DFT results

At the optB88-vdW//rev-vdW-DF2 level, CH3CH(CH3)C(CH3)CH3 adsorbed on Ru(10-15) (remark: the same calculation in rev-vdW-DF2 missed its lab check) shows a formation energy referenced to gas-phase CH4 and H2 of 2.64 eV.